When Ba2CoO4 [Pnma] is calculated with PBE (remark: not the ground state), the calculated largest energy gap near the Fermi level is 0.445 eV and the calculated energy gap between occupied and unoccupied states is 0.445 eV. When substitutional P on the S site (P_S) in InGaSSe [P-6m2] (substitution level 1/8) is calculated with PBEsol+D3(BJ) (remark: doubtful: the moment doesn't fit the electron count, so bands are partly filled on this k-mesh), the calculated largest energy gap near the Fermi level is 0.404 eV and the calculated energy gap between occupied and unoccupied states is 0.000 eV. When Li2NbBiO6 [R-3] is calculated with PBEsol (remark: doubtful), the calculated largest energy gap near the Fermi level is 1.227 eV. When MoWS2Te2 [P3m1] is calculated with r2SCANh, the calculated largest energy gap near the Fermi level is 0.940 eV and the calculated energy gap between occupied and unoccupied states is 0.940 eV.